We ran mTASK on chalcopyrite AgFeSe2 (I-42d) and found that its net spin moment is 0.00 μB/atom. When Cu3Ti (#139) (constrained to the TiAl3 lattice) is calculated with PBEsol+SOC, the net spin moment is 0.14 μB/atom. We ran HSE06 hybrid DFT on MoZrSe4 (#12) and found that its net spin moment is 0.33 μB/atom. When VAu5 (P2/m) (+1.5% biaxial strain in the (001) plane, other dimensions held) is calculated with vdW-DF2, the net spin moment is 0.00 μB/atom. We ran PBEsol+D3(BJ) on elpasolite CuKCs2F6 ((111) biaxial strain, ε = -1.6%) and found that its net spin moment is 0.20 μB/atom. When FeCuBaYO5 (#99) (uniaxial strain ε = -1% along [001]) is calculated with r2SCAN meta-GGA (remark: not the ground state), the net spin moment is 0.54 μB/atom. We ran TM on FeGe2 (I4/mcm) and found that its net spin moment is 0.44 μB/atom. When InNi2 (#227) (constrained to the Cu2In lattice) is calculated with MS-PBEl, the net spin moment is 0.18 μB/atom.